DFT results

Formula  Case  Functional  Remark  Result
AlN (aluminum nitride)  Mg(Al)-Mg(Al) pair, charge 0, spin 1, about Cs symmetry, nucleus: N with 3 Al at 1.91 Å and 1 Mg at 2.29 Å, 3.2 Å from the atom with the most spin  r2SCAN on HSE06 geometries  -  quadrupole coupling eQVzz/h of ¹⁴N 4.26 MHz; net spin on the atom (in its Voronoi cell) 0.564 electrons
beta-silicon nitride  Al(Si)-Al(Si) pair, ground-state structure at each charge state q  DD-r2SCAN  the supercell may bias an open shell's anisotropy; not checked against measurements  lowest principal value of the elastic dipole (positive if it expands the crystal) (charge -1, Fermi level at the valence band top) 14.1 eV; middle principal value of the elastic dipole (positive if it expands the crystal) (charge -1, Fermi level at the valence band top) 15.5 eV; highest principal value of the elastic dipole (positive if it expands the crystal) (charge -1, Fermi level at the valence band top) 17.9 eV